## LiAgCeCl6 in P-31c
r2SCAN+rVV10 results
field gradient Vzz (Li): -0.017 ×10²¹ V/m²
field gradient's asymmetry (Li): 0.00
quadrupole coupling size (Li): 0.016 MHz
highest NQR line (Li): 0.008 MHz
field gradient Vzz (Ag): -0.29 ×10²¹ V/m²
field gradient's asymmetry (Ag): 0.00

## Ca3AuGa3 in C2/m
DFT (r2SCAN) results
resistivity times mean free path along worst axis: 30.5 ×10⁻¹⁶ Ω m²

## Y₂Ni₂Ga in #65
DFT (r2SCAN) results
field gradient Vzz (Y): -2.41 ×10²¹ V/m²
field gradient's asymmetry (Y): 0.43
field gradient Vzz (Ni): 5.30 ×10²¹ V/m²
field gradient's asymmetry (Ni): 0.79
quadrupole coupling size (Ni): 20.8 MHz
highest NQR line (Ni): 11.4 MHz

## NaIn₂PaTe₄ in #10
r2SCAN+rVV10 results
net moment: 0.00 μB/atom

## TaV₂Sb in #40
DFT (r2SCAN) results
shear modulus: 87.5 GPa
Young's modulus: 226 GPa
Poisson ratio: 0.29
density: 10.5 g/cm³
hydrostatic bulk modulus: 177 GPa
universal anisotropy index: 0.52

## TiIrPdGa in #119
DFT (r2SCAN) results
states at the Fermi level per eV per atom of its element (Ti 3d): 0.27
states at the Fermi level per eV per atom of its element (Ir 5d): 0.092
states at the Fermi level per eV per atom of its element (Pd 4d): 0.10
states at the Fermi level per eV per atom of its element (Ga 4s): 0.003
states at the Fermi level per eV per atom of its element (Ga 4p): 0.072

## RbAg₂BiBr₆ in #146
r2SCAN shifted to the HSE06 gap + SOC results
refractive index at 589 nm (across c): 2.30
refractive index at 589 nm (along c): 2.27

## Sr6SbP3 in P21/m
r2SCAN+rVV10 results
shear modulus: 19.6 GPa
Young's modulus: 50.1 GPa
Poisson ratio: 0.28
density: 3.62 g/cm³
hydrostatic bulk modulus: 37.5 GPa
universal anisotropy index: 0.16

## SrPt₂SnSb in #11
DFT (r2SCAN) results
electrons per atom (filled shells, Pt 5d): 9.2
band centre from the Fermi level (filled shells, Pt 5d): -3.55 eV
electrons per atom (filled shells, Sn 5s): 1.5
band centre from the Fermi level (filled shells, Sn 5s): -7.81 eV
electrons per atom (filled shells, Sn 5p): 2.9
band centre from the Fermi level (filled shells, Sn 5p): -3.37 eV

## CaLa3Zn2 in Pmc21
DFT (r2SCAN) results
states at the Fermi level per eV per atom of its element (Ca 3d): 0.46
states at the Fermi level per eV per atom of its element (La 5d): 0.93
states at the Fermi level per eV per atom of its element (La 4f): 0.11
states at the Fermi level per eV per atom of its element (Zn 3d): 0.010

## Ta₂AlB₆ in #191
DFT (r2SCAN) results
reflectance (450 nm): 52 %
reflectance (550 nm): 57 %
reflectance (633 nm): 57 %
reflectance (650 nm): 56 %

## PtZnGe in F-43m
DFT (r2SCAN) results
energy of formation: -0.40 eV/atom

## Nb4Cr2Ga3C3 in C2/c
DFT (r2SCAN) results
nearest neighbours (Cr–C): 2.08 Å
nearest neighbours (Nb–C): 2.14 Å
nearest neighbours (Cr–Ga): 2.68 Å

## Ti₅Sn₃P in #193
DFT (r2SCAN) results
states at the Fermi level per eV per atom of its element (Ti 3d): 0.90
states at the Fermi level per eV per atom of its element (Sn 5s): 0.005
states at the Fermi level per eV per atom of its element (Sn 5p): 0.081
states at the Fermi level per eV per atom of its element (P 3p): 0.12

## KThF₅ in #15
DFT (r2SCAN) results
nearest neighbours (Th–F): 2.22 Å
nearest neighbours (K–F): 2.74 Å

## Na₂RaCoV₂O₈ in #147
r2SCAN+U results
mean Bader charge (Na): 0.89 e
mean Bader charge (Ra): 1.67 e
mean Bader charge (Co): 1.49 e
mean Bader charge (V): 2.23 e
mean Bader charge (O): -1.18 e